Simulation summary

Formula  System  Theory  Remark  Change in adsorption energy relative to the clean surface (positive = weaker binding) [eV]
Ir(CH2CHCH2)3 on CH2CHCH2-precovered Ir(111) (1.9 CH2CHCH2/nm²)  A = 1.61 nm²  RPBE//rev-vdW-DF2  the same calculation in rev-vdW-DF2 missed its lab check on clean surfaces; it binds differently on the clean surface  1.14